{"compound": "Cl-covered Si(001)-2×1", "system": "reaction BH3(g) + Cl* → BH2* + HCl(g) (exchange with a surface group; the two bonds swap partners) at a surface Ge atom next to Ge, 2.36 nm² cell", "method": "rev-vdW-DF2//r2SCAN+rVV10", "remark": "not checked against measurements", "ΔE_rxn from the separated reactants to the separated products [eV]": 0.38}